Computed values

LaYAl2O6 (Imm2), under biaxial strain of +1.5% in the (001) plane by GGA-PBE -> V/N 11 Å³ per atom
Rb3FeF6 (Fm-3m) by PBE+U -> a 9.243 Å [experimental value: a = 8.88 Å (cubic)]
ZrTi2NbSi8 (Amm2) by DFT-LDA -> density of states within about 0.4 eV of the Fermi energy 0.344 states/eV per atom
PdPtSe2S2, two-dimensional crystal, +0.75% uniaxial strain along the shortest lattice vector by GGA-PBEsol (remark: without LO-TO splitting) -> highest-frequency Γ mode without LO–TO splitting 422 cm-1
ordered SnS0.5Se0.5 (R-3m) by DFT-LDA -> B0 61 GPa
NbO2 (I41/a), under biaxial strain of -1.5% in the (001) plane by MACE-MPA-0 (machine-learned potential) -> energy relative to the unstrained structure 4.541 meV/atom, mean biaxial stress (tension positive) -3.949 GPa
MoOS (F-43m) by GGA-PBE -> largest atomic spin magnetic moment 1.767 μ_B
WSSe (P-6m2), -1.6% biaxial strain in the (0001) plane by GFN1-xTB (tight binding) -> V/N 17 Å³ per atom